Simulation summary

Q: What does PBEsol give for Y2Ni2Zn (space group Immm)?
A: The density of states within about 0.2 eV of the Fermi energy is 0.684 states/eV per atom.

Q: What does SevenNet-l3i5 (machine-learned potential) give for orthorhombic Zn2Ga3AlIn2 (space group Immm)?
A: The V/N is 20.1 Å^3/atom.

Task: estimate the r2SCAN result for 4H-GeC (space group P63mc) (-1.5% uniaxial strain along [0001]).
Answer: V/N 11.8 Å^3/atom

Task: estimate the LDA result for trigonal CaPdPO6 (space group P312) (-3.6% biaxial strain in the (0001) plane).
Answer: V/N 10.6 Å^3/atom